Compound; Space group; System; Theory; Remark; Result
clean TiN(100); -; "reaction Mo(NMe2)4 → C8H23MoN4* + H* (by C-H scission, on the surface's metal atoms; Mo(NMe2)4 = tetrakis(dimethylamido)molybdenum) at a full inhibitor layer of bis(dimethylamino)dimethylsilane (bound by SiMe2(NMe2)2 → SiC4H12N* + C2H6N*; 1.1 per nm²), 1.78 nm² cell, gas at 10 Pa"; transition-state theory on optB88-vdW//r2SCAN+rVV10; "not checked against measurements; assumes that the H is carried off; its electronic state is in doubt; other bonds change too; with estimated vibrations"; "log10 of the net turnover frequency in s⁻¹ at 150 °C, neglecting competing reactions -16.8; log10 of the net turnover frequency in s⁻¹ at 250 °C, neglecting competing reactions -14.9; log10 of the net turnover frequency in s⁻¹ at 350 °C, neglecting competing reactions -13.5"
Si vacancy near the interface of SiO2 on 4H-SiC(11-20); -; 3.8 Å into the 4H-SiC from interface 2, at a site bonded to 4 C; HISS; "one site in one model; the same calculation in HSE06 missed its lab check"; "(-1/-2) charge transition level above the VBM of 4H-SiC 2.73 eV; (-2/-3) charge transition level above the VBM of 4H-SiC 3.26 eV"
a layer of atomic O on the Ni/Si-terminated NiSi(111) surface; -; axes b < a < c, 10.4 O atoms/nm²; RPBE on rescaled rev-vdW-DF2 geometries; "the same calculation in rev-vdW-DF2 missed its lab check on pure metals; the layer reconstructs the surface, and other reconstructions may be lower"; mean adsorption energy per O atom (O taken from gaseous H2O minus H2, negative if exothermic) -0.86 eV
β-Si3N4(0001) with 6.0 NH2 and 6.0 NH per nm²; -; "etch step (*N)2(*NH)TiF + H2O(g) → (*N)2TiF(OH)···*NH2 (H2O adding across the Ti-N back bond (to *NH); Ti in place of the reacting Si atom), 1.50 nm² cell"; r2SCAN+rVV10; -; "Ti–O distance of the newly created bond at the product geometry 1.95 Å; N–H distance of the newly created bond at the product geometry 1.02 Å"
free-standing Hf₀.₅Zr₀.₅O₂ slab (parent phase: polar orthorhombic Pca21, orientation: (100), cation layers: 6); -; polar axis c, Hf and Zr in alternate planes, with 1 H2O taken up on each face per 26 Å² cell; HSE06 on r2SCAN+rVV10 geometries; "not checked against measurements; sensitive to the arrangement of H; the k-mesh can miss a band edge"; "ionization energy at the positive polar face 7.66 eV; IE of the P⁻ face 7.87 eV; electron affinity (positive polarization face) 2.13 eV; E_ea (negatively polarised face) 2.34 eV; calculated E_gap (counting any surface states) 5.53 eV"
α-cristobalite SiO2(101) with 4.9 single silanols per nm²; -; S atom (bonded to O and Si of the surface) of adsorbed atomic S, coverage 0.61 per nm²; PBEsol ΔSCF on r2SCAN+rVV10 geometries; "its lab check passed, but had no case like this; at best metastable, as a reacted form is lower; a bond of the surface opens"; E_B(S 2p3/2) (adsorbate-free surface E_vac = 0, calibrated to one experimental line) 169.50 eV
gaseous Si2H5(NiPr2); -; name: (diisopropylamino)disilane; PBE0-D3(BJ)//ωB97X-D3(BJ); "this method's mean absolute error is over its lab check's limit; the ion is at best metastable"; EA (adiabatic) -0.51 eV
WZ AlN(0001) between W-terminated WN(0001) plates with no voltage across them; -; 8 cation planes thick, NiAs-type WN strained to fit the film, abrupt single-domain model, at the interface that the polarization points away from; r2SCAN+rVV10; not checked against measurements; "distance between the film's outermost cation plane and the first electrode plane 2.65 Å; buckling of the first electrode layer 0.13 Å; Bader charge per unit area of the electrode half nearer the interface 3.98 e/nm²; mean N Bader charge (outermost N sites of the film) -2.15 e; Δz_max of the film's N beyond its outermost cations 0.82 Å"
Al(C₂H₅)₃* → Al(C₂H₅)₂* + C₂H₅* on Al-terminated Al₃Ti(110); -; -; rev-vdW-DF2; "this method missed its lab check; it probably has a faster way to split; no saddle, as the path falls straight to the products; a reactant or product has no intact minimum; further bonds break past the saddle"; peak energy of the proposed reaction pathway with respect to the gaseous reactant -1.11 eV
low-density amorphous InGaZnO₄ (4.75 g/cm³); -; Ga atom (bonded to 4 O at 1.82 to 1.86 Å), defect-free, quenched sample 7; DFT-r2SCAN; "such values missed their lab check; a learned potential made the glass; the sign means little, as η is near 1"; "gallium-71 quadrupolar coupling C_Q -9.9 MHz; asymmetry parameter of the nuclear quadrupole interaction 0.93"
monoclinic HfO2; P21/c; As on O's site, on the O site with 3 Hf neighbours at a mean 2.08 Å, net spin 0 μB at charge +1 and 1 μB at charge 0; DFT-r2SCAN; "it has rearranged away from the named sites; a lower electronic state was found; one charge is never the lowest (negative U); such barriers missed their lab check, and real ones can be far lower"; Marcus barrier for electron capture in charge state +1 0.01 eV
one Ir atom on free-standing monolayer 1H-WSe2 with two Se vacancies, one in each face and as close as they can be; -; -; HSE06+rVV10 on r2SCAN+rVV10 geometries; "not checked against measurements; leaving the opening costs more"; through-sheet diffusion barrier from where the atom lands 0.84 eV
reaction 8 IrSi(s) + Si2H6(g) → 2 Ir4Si5(s) + 3 H2(g); -; -; rev-vdW-DF2; not checked against measurements; "E_elec(products) − E_elec(reactants) -1.53 eV; reaction Gibbs energy at 200 °C with all gaseous species at partial pressures of 1 bar -2.31 eV; reaction Gibbs energy at 300 °C with all gaseous species at partial pressures of 1 bar -2.46 eV; reaction Gibbs energy at 400 °C with all gaseous species at partial pressures of 1 bar -2.60 eV"
clean a-Al₂O₃ slab; -; "Al atom (in C2H6Al; bonded to 2 C, and to 2 O of the surface) of reacted AlMe2Cl (split into C2H6Al (on Al and O) and Cl (on Al)), coverage 0.90 per nm²"; HSE06 ΔSCF on r2SCAN+rVV10 geometries; "its lab check passed, but had no case like this; one small patch, and a learned potential made the glass; other products may be lower"; Al 2p3/2 CLS relative to the substrate component 0.02 eV
the reaction BH2OC(CF3)(CHC(CF3)(O))* → hfac* + BH2* on Ru(0001); -; hfac: hexafluoroacetylacetonate; rev-vdW-DF2; -; "B-O separation at the saddle point for the dissociating bond 2.08 Å; magnitude of the TS imaginary frequency with the slab atoms held fixed 30 cm^-1; q_Bader(ads) at the TS -1.41 e; zero-point energy correction to the forward activation energy -0.07 eV"
Si; Fd-3m; in tension along [221], other stresses relaxed; RPBE; -; "true stress in tension at 1% strain 1.62 GPa; true stress in tension at 2.5% strain 3.97 GPa; true stress in tension at 5% strain 7.57 GPa; true stress in tension at 7.5% strain 10.8 GPa; true stress in tension at 10% strain 13.5 GPa; true stress in tension at 12.5% strain 15.7 GPa"